Computed values

According to r2SCAN, the (001) face of calcium tin telluride Ca4SnTe5 (P21/m) has an ionization potential of 4.84 eV.

At the r²SCAN+rVV10 level, the (100) face of BaAgZnAlTe4 (I-4) shows an ionization potential of 5.54 eV.

According to r2SCAN, the (100) surface of Cr3Mo2O12 (Pbcn) has an ionization potential of 7.33 eV.

At the r²SCAN+rVV10 level, the (0001) surface of PbSbTeSeI (R-3m) shows an ionization potential of 5.59 eV.